Computed values

Crystal; Symmetry; Functional; Remark; Result
K3NiF6; I4/m; r2SCAN+U shifted to the HSE06 gap; -; "refractive index at long wavelengths 1.48; electronic permittivity 2.18; refractive index at 589 nm 1.49; birefringence at long wavelengths 0.070; birefringence at 589 nm 0.079; Abbe number 41"
V2RuC; R-3m; r2SCAN meta-GGA; -; "nearest neighbours (V–C) 2.00 Å; nearest neighbours (V–Ru) 2.65 Å"
BaCoPaO5; C2/c; r2SCAN+U; -; mean electron mass 39.00 m_e
HfZrPd; P4/mmm; r2SCAN meta-GGA; -; "interband ε2 (0.5 eV) 35; interband ε2 (0.75 eV) 34; interband ε2 (1 eV) 38; interband ε2 (1.25 eV) 27; interband ε2 (1.5 eV) 27; interband ε2 (2 eV) 31"
ScHfRu2; P4/mmm; r2SCAN meta-GGA; -; mean interband ε2 from 800 to 2500 nm 8.0
La2CoAgIn; P4/mmm; r2SCAN meta-GGA; -; "mean Bader basin volume (La) 25.7 Å³; mean Bader basin volume (Co) 17.3 Å³; mean Bader basin volume (Ag) 36.5 Å³; mean Bader basin volume (In) 29.4 Å³"
HfRh2Ir; P4/mmm; r2SCAN meta-GGA; -; "interband ε2 (0.5 eV) 31; interband ε2 (0.75 eV) 38; interband ε2 (1 eV) 44; interband ε2 (1.25 eV) 46; interband ε2 (1.5 eV) 34; interband ε2 (2 eV) 22"
BaNi2Al3; Cmcm; r2SCAN meta-GGA; -; "electrons per atom (filled shells, Ba 5p) 5.9; band centre from the Fermi level (filled shells, Ba 5p) -13.53 eV; electrons per atom (filled shells, Ni 3d) 8.9; band centre from the Fermi level (filled shells, Ni 3d) -2.07 eV; electrons per atom (filled shells, Al 3p) 2.5; band centre from the Fermi level (filled shells, Al 3p) -2.94 eV"
ZrPdAuZn; F-43m; r2SCAN meta-GGA; -; states at Fermi level with spin-orbit coupling 0.58 per eV per atom
Sc2PdCu; P4/mmm; r2SCAN meta-GGA; -; "nearest neighbours (Sc–Cu) 2.81 Å; nearest neighbours (Sc–Pd) 2.85 Å"
CrZnAl2; I4/mmm; r2SCAN meta-GGA; -; volume 15 Å³/atom
MgCo4(P2O7)4; P1; r2SCAN+U; -; energy of formation -2.0 eV/atom
AgSnSiSe4; I-4; r2SCAN+rVV10; -; net moment 0.1 μB/atom
SrMg2Ga6; Immm; r2SCAN meta-GGA; -; "reflectance (450 nm) 63 %; reflectance (550 nm) 63 %; reflectance (633 nm) 60 %; reflectance (650 nm) 59 %"
Nd3Cu4Ge4; Immm; r2SCAN meta-GGA; metallic, and in good metals electrons carry most of the heat; "bulk over shear modulus 1.64; longitudinal sound speed 4.75 km/s; transverse sound speed 2.76 km/s; mean sound speed 3.06 km/s; Debye temperature 343 K; minimum lattice thermal conductivity 0.81 W/(m K)"
Y2CSb; P63/mmc; r2SCAN meta-GGA; -; energy of formation -0.8 eV/atom